complexation equilibrium [Sr(H<sub>2</sub>O)<sub>9</sub>]²⁺ + C<sub>3</sub>H<sub>2</sub>O<sub>4</sub>²⁻ ⇌ [Sr(C<sub>3</sub>H<sub>2</sub>O<sub>4</sub>)(H<sub>2</sub>O)<sub>6</sub>] + 3 H<sub>2</sub>O in water, ligand, in any protonation state: malonate by r2SCAN-D4/SMD//B3LYP-D4 with no outer waters (remark: the same calculation in ωB97M-V/SMD missed its lab check; the method's mean absolute error on like measurements is 8.8 log units) → log K for binding at 25 °C 6.9
ligand substitution [Cu(H<sub>2</sub>O)<sub>6</sub>]²⁺ + NCS⁻ ⇄ [Cu(NCS)(H<sub>2</sub>O)<sub>5</sub>]⁺ + H<sub>2</sub>O in aqueous medium, ligand, in any protonation state: thiocyanate by ωB97M-V/SMD//B3LYP-D4 with no outer waters (remark: this method missed its lab check; the method's mean absolute error on like measurements is 8.1 log units) → log K for binding at 25 °C 7.8, Δ<sub>r</sub>G° at 25 °C -44.5 kJ mol⁻¹